Computed values

Formula, Theory, Remark, log10 k∞ (s⁻¹) at 200 °C, log10 k∞ (s⁻¹) at 300 °C, log10 k∞ (s⁻¹) at 400 °C
gas-phase reaction Hf(NMe2)3(NEt2) → Hf(NHEt)(NMe2)3 + C2H4, transition-state theory on ωB97M(2)//PBE0-D3(BJ), not checked against measurements, -17.5, -12.1, -8.3
the gas-phase reaction Zr(OMe)3(OiPr) → ZrH(OMe)3 + Me2CO, transition-state theory on r²SCAN-D4//ωB97M-V, not checked against measurements; the saddle lies below the separated products, -6.7, -3.2, -0.7
gas-phase reaction ZrCl3(NHMe) → ZrHCl3 + HN=CH2, transition-state theory on ωB97M-V//PBE0-D3(BJ), not checked against measurements; the saddle lies below the separated products, -8.1, -3.9, -1.3
the gas-phase reaction MoH(NMe2)3 → Mo(NMe2)2 + HNMe2, transition-state theory on CCSD(T)//PBE0-D3(BJ), not checked against measurements; the saddle lies below the separated products; a ground state's spin is unsure; the products need a change of spin, -5.1, -2.0, 0.3
gas-phase reaction Ga(OEt)3 → GaH(OEt)2 + MeCHO, transition-state theory on PBE0-D3(BJ), not checked against measurements, -2.8, 0.1, 2.2
gas-phase reaction In(OiPr) → In(OH) + propene, transition-state theory on CCSD(T)//PBE0-D3(BJ), not checked against measurements, -15.5, -10.4, -6.8
gas-phase reaction SbH2Ph → SbH + C6H6, transition-state theory on CCSD(T)//PBE0-D3(BJ), not checked against measurements; the products need a change of spin, -3.8, -0.9, 1.2
gas-phase reaction InCl2(OMe) → InHCl2 + HCHO, transition-state theory on ωB97M(2)//PBE0-D3(BJ), not checked against measurements, -3.1, -0.3, 1.7